Simulation summary

We ran r2SCAN on the (100) surface of Zr2PtSi2 in P4/mbm (9.5 Å film) and found that its nearest-neighbor distance averaged over all atoms is 2.560 Å, its slab thickness between the outermost nuclei is 8.394 Å and its minimum interatomic distance is 2.373 Å. We ran PBEsol on Zr3Ti3GaBiSb in P-6 and found that its reflectance (589 nm) is 44.65 %, its real part of the complex refractive index at 589 nm is 3.020, its Im(ñ) at 589 nm is 2.380, its real part of the complex refractive index at 193 nm is 1.980 and its Im(ñ) at 193 nm is 2.649. When neutral Ni_Pt (next to 3 In, 4 La, 1 Ni and 3 Pt) in La2Pt3NiIn2 in P3m1 (32-atom host supercell) is calculated with mBEEF, the density of states N(E) averaged over approximately EF ± 0.4 eV is 0.528 states/eV per atom. When Ge4C in C2/m is calculated with PBEsol (remark: without LO-TO splitting), the top zone-centre optical mode is 646 cm^-1.